DFT results

IrZrHf$_2$N (No. 63), (110)-oriented surface, 6.2 Å film by r²SCAN (remark: doubtful) => DOS within ~0.2 eV of E$_F$ 0.429 states/eV per atom
ScCaSe$_2$ (No. 129), (100)-oriented surface, 7.9 Å film by HSE06 => DOS within ~0.2 eV of E$_F$ 0.371 states/eV per atom
YTi2Ga2 (I4/mmm), (100) surface, 8.0 Å film by r²SCAN => DOS within ~0.2 eV of E$_F$ 0.733 states/eV per atom, spin polarization near the Fermi level 24.43 %, max. atomic spin moment m$_s$ 1.337 μ_B
AlIr$_4$ (No. 87), (101)-oriented surface, 9.7 Å film by GGA-PBEsol => DOS within ~0.2 eV of E$_F$ 0.914 states/eV per atom
Sn$_2$Au (No. 15) by GGA-PBEsol => DOS within ~0.2 eV of E$_F$ 0.402 states/eV per atom
Sn$_2$Pd$_4$La (No. 136), (001)-oriented surface, 6.3 Å film by GGA-PBEsol => DOS within ~0.2 eV of E$_F$ 0.731 states/eV per atom
TiHfTe$_4$ (No. 10) by TASK => DOS within ~0.2 eV of E$_F$ 0.254 states/eV per atom
InCuAg$_2$Se$_4$ (No. 121), (100)-oriented surface, 7.1 Å film by GGA-PBEsol => DOS within ~0.2 eV of E$_F$ 0.389 states/eV per atom
WV$_2$ (No. 194), (10$\bar{1}$0)-oriented surface, 8.5 Å film by r2SCAN+SOC => DOS within ~0.2 eV of E$_F$ 0.929 states/eV per atom
Ir$_8$Nb (No. 139), (110)-oriented surface, 11.6 Å film by GGA-PBEsol => DOS within ~0.2 eV of E$_F$ 1.120 states/eV per atom
Ga$_2$IrBa (No. 194), (10$\bar{1}$0)-oriented surface, 11.1 Å film by GGA-PBEsol => DOS within ~0.2 eV of E$_F$ 0.833 states/eV per atom
In$_4$IrCa (No. 51), (001)-oriented surface, 14.9 Å film by r2SCAN+SOC (remark: doubtful) => DOS within ~0.2 eV of E$_F$ 0.480 states/eV per atom
BaInGa2Ge (C2) by mBEEF => DOS within ~0.2 eV of E$_F$ 0.273 states/eV per atom
AlCr$_4$, (110) slab, about 9 Å thick ({310} on the underlying cubic axes), with Mo for the outermost Cr by GGA-PBEsol => DOS within ~0.2 eV of E$_F$ 0.808 states/eV per atom
Pt$_2$HfScSr (No. 119) by GGA-PBEsol => DOS within ~0.2 eV of E$_F$ 0.861 states/eV per atom, Voigt–Reuss–Hill shear modulus 29.39 GPa, VRH-averaged elastic modulus E 80.28 GPa, stiffness matrix element C11 134.0 GPa, stiffness matrix element C12 88.80 GPa, stiffness matrix element C13 80.89 GPa
Co3Ge2 (R-3m) by LDA => DOS within ~0.2 eV of E$_F$ 1.073 states/eV per atom, spin polarization near the Fermi level -46.78 %, max. atomic spin moment m$_s$ 0.360 μ_B
Mo$_2$WTaC$_4$ (No. 156), (11$\bar{2}$0)-oriented surface, 5.8 Å film by vdW-DF3-opt2 => DOS within ~0.2 eV of E$_F$ 0.594 states/eV per atom
RhIr$_2$Fe (No. 119), (100)-oriented surface, 3.8 Å film by BEEF-vdW => DOS within ~0.2 eV of E$_F$ 1.161 states/eV per atom, spin polarization near the Fermi level -5.30 %, max. atomic spin moment m$_s$ 3.078 μ_B
BiInMg$_2$ (No. 59), (100)-oriented surface, 13.3 Å film by HSE06 (remark: doubtful: the cells may differ in a second way, such as a distortion that only some of them made, so their differences needn't come from the stated change) => DOS within ~0.2 eV of E$_F$ 0.415 states/eV per atom
Sr2Cu2Zn (Immm) by HSE06 => DOS within ~0.2 eV of E$_F$ 0.434 states/eV per atom
PdPtZrSc (No. 216), (110)-oriented surface, 7.0 Å film by WC => DOS within ~0.2 eV of E$_F$ 0.693 states/eV per atom
TiTa2WN4 (P3m1), (11-20) surface, 7.2 Å film by r²SCAN => DOS within ~0.2 eV of E$_F$ 0.549 states/eV per atom
Pt$_5$Ge (No. 12), (110)-oriented surface, 13.4 Å film by BEEF-vdW => DOS within ~0.2 eV of E$_F$ 0.867 states/eV per atom
BaInGe (P3m1), (11-20) surface, 4.6 Å film by mBEEF => DOS within ~0.2 eV of E$_F$ 1.090 states/eV per atom